thermal ALD of CuAl2 on Al-terminated θ-CuAl2(001) from [CuCl]3, then Al(CH3)3, doses: 10 Pa for 2 s then 100 Pa for 10 s, with 5 s purges | a mean-field microkinetic model on r2SCAN+rVV10//rev-vdW-DF2 (worse than guessing on published processes) (remark: this model missed its lab check; growth from the precursor alone may be false; saturation is unsure, as dense layers rebuild the surface; self-limited growth, off the film's composition) | net growth per cycle (GPC) of Al at 100 °C 0.00 atoms/nm² | net growth per cycle (GPC) of Cu at 100 °C 9.2 atoms/nm²